DFT results

* RuO$_{4}$ adsorbed on the hydroxylated monoclinic HfO$_{2}$ (001) surface (7.6 bridging OH/nm²), molecularly adsorbed at 0.95 per nm²: ωB97M-V//r2SCAN+rVV10 (remark: not checked against measurements) energy of adsorption, negative when adsorption is favorable -0.62 eV